Calculated properties

| Compound | Space group | Functional | Electrons per atom (filled shells, Ir 5d) | Band centre from the Fermi level (filled shells, Ir 5d) [eV] | Electrons per atom (filled shells, Cu 3d) | Band centre from the Fermi level (filled shells, Cu 3d) [eV] | Electrons per atom (filled shells, Ga 4s) | Band centre from the Fermi level (filled shells, Ga 4s) [eV] |
|---|---|---|---|---|---|---|---|---|
| monoclinic IrCuGa$_{3}$ | C2/m, No. 12 | r²SCAN | 8.1 | -3.12 | 9.7 | -3.78 | 1.1 | -7.13 |